First-principles data

L12 TiCo₃ (space group Pm3̄m, no. 221) by r²SCAN+SOC (remark: doubtful) => net magnetic moment 0.7 μB per atom
RuAl₇ (space group P4/mmm, no. 123) by r²SCAN+SOC => density of states within about 0.2 eV of the Fermi level 0.380 states/eV per atom
In₂AlP₂As (space group I4̄m2, no. 119) by DD-RSH-CAM => theoretical band gap 1.6 eV
Ca₄PNBr₂ (space group P2/m, no. 10) by r2SCAN => formation energy -1.7 eV per atom